Simulation summary

Calculations on GaSCl (P3m1, no. 156) with r²SCAN+rVV10 yield a net spin moment of 0.00 Bohr magnetons per atom.
With r²SCAN+rVV10, we obtain for SrSn2P2 (R-3m, no. 166) a net spin moment of 0.00 Bohr magnetons per atom.
With r²SCAN+rVV10, we obtain for Hf2PS2 (P6_3/mmc, no. 194) a net spin moment of 0.00 Bohr magnetons per atom.
Calculations on Ca2Hf9P12 (C2/m) with r²SCAN yield a net spin moment of 0.00 Bohr magnetons per atom.
With r²SCAN, we obtain for Pt3InGe5 (Imm2, no. 44) a net spin moment of 0.00 Bohr magnetons per atom.
Calculations on Ni5Al6 (Cmcm) with r²SCAN yield a net spin moment of 0.00 Bohr magnetons per atom.
With HSE06+D3, we obtain for Li2SiTeS2 (Cmc2_1, no. 36) a net spin moment of 0.00 Bohr magnetons per atom.
Calculations on Hf2BO (R-3m) with r²SCAN yield a net spin moment of 0.00 Bohr magnetons per atom.
With r²SCAN, we obtain for Sc6ThHf7N14 (R-3, no. 148) a net spin moment of 0.00 Bohr magnetons per atom.
With r²SCAN+rVV10, we obtain for Ga3AsTe3 (R3m, no. 160) a net spin moment of 0.00 Bohr magnetons per atom.
With r²SCAN, we obtain for LiAgSiS3 (C222_1, no. 20) a net spin moment of 0.00 Bohr magnetons per atom.
Calculations on Fe4Ir3Al (Immm, no. 71) with r²SCAN yield a net spin moment of 1.78 Bohr magnetons per atom.
Calculations on SrCa2O3 (Fddd, no. 70) with r²SCAN yield a net spin moment of 0.00 Bohr magnetons per atom.
Calculations on ordered WSe0.5S1.5 (Pbcm, no. 57) with r²SCAN+rVV10 yield a net spin moment of 0.00 Bohr magnetons per atom.
Calculations on NaNbS6 (Cc, no. 9) with r²SCAN+rVV10 yield a net spin moment of 0.00 Bohr magnetons per atom.
With r²SCAN, we obtain for Sc2ReB3 (Cmcm, no. 63) a net spin moment of 0.00 Bohr magnetons per atom.
Calculations on Ca3MnFe12Ti16O48 (Fmm2, no. 42) with r²SCAN+U (remark: the magnetic order is undecided) yield a net spin moment of 0.34 Bohr magnetons per atom.
With r²SCAN+rVV10, we obtain for CuZn2AlTe4 (I-42m, no. 121) a net spin moment of 0.00 Bohr magnetons per atom.
Calculations on Ni4Al5 (I4/mmm, no. 139) with r²SCAN yield a net spin moment of 0.00 Bohr magnetons per atom.
With r²SCAN+rVV10, we obtain for CsAlS3 (P2_1/c, no. 14) a net spin moment of 0.00 Bohr magnetons per atom.
With r²SCAN, we obtain for Pd5RuTe4 (C2, no. 5) a net spin moment of 0.00 Bohr magnetons per atom.
With r²SCAN, we obtain for Hf5Ti2N8 (Cmmm) a net spin moment of 0.00 Bohr magnetons per atom.
With r²SCAN, we obtain for SrLaAlO4 (I4mm) a net spin moment of 0.00 Bohr magnetons per atom.
With r²SCAN, we obtain for NiZrTe2 (P-3m1, no. 164) a net spin moment of 0.00 Bohr magnetons per atom.
With r²SCAN, we obtain for Cs2Ga2O(BO3)2 (C2221) a net spin moment of 0.00 Bohr magnetons per atom.
Calculations on RbCa23Zr3TaO32 (Amm2, no. 38) with r²SCAN yield a net spin moment of 0.00 Bohr magnetons per atom.
Calculations on Ti7Rh10Ga3 (C2/m, no. 12) with r²SCAN yield a net spin moment of 0.00 Bohr magnetons per atom.
Calculations on Na15W4O20 (P-1) with r²SCAN+U (remark: the magnetic order is undecided) yield a net spin moment of 0.03 Bohr magnetons per atom.
With r²SCAN+rVV10, we obtain for ZnN4H8Cl2 (C2/m, no. 12) a net spin moment of 0.00 Bohr magnetons per atom.
Calculations on BiSc4Ti3NbO16 (P-1, no. 2) with r²SCAN yield a net spin moment of 0.00 Bohr magnetons per atom.
With r²SCAN+rVV10, we obtain for LaY2S4 (R-3m, no. 166) a net spin moment of 0.00 Bohr magnetons per atom.
With r²SCAN+rVV10, we obtain for CoInTe2 (C2) a net spin moment of 0.00 Bohr magnetons per atom.